{"formula": "amorphous form of InGaZnO4", "case": "O atom (neighbours Ga at 1.97 Å (which has 4 O), Zn at 2.04 Å (4 O), Zn at 2.09 Å (4 O), In at 2.17 Å (4 O); 3.3 Å from the defect) at an O vacancy holding one H (charge 0; as H on metal; the missing O was bonded to 2 In, 1 Ga and 1 Zn; nearest metals Ga at 2.1 Å, In at 2.2 Å, Zn at 2.3 Å, In at 2.3 Å and Zn at 3.3 Å)", "xc": "LAK on r2SCAN geometries", "remark": "a learned potential made the glass; the structure isn't a minimum in HSE06; it may ionize in a larger cell; this form is never the stable one in HSE06", "s-projected atomic spin population (PAW sphere) [electrons]": 0.006, "n_p↑ − n_p↓ within the atomic PAW sphere [electrons]": 0.048}